First-principles data

- HgPo [Fm-3m], (311) surface: r²SCAN+rVV10 surface energy σ 0.41 J m⁻²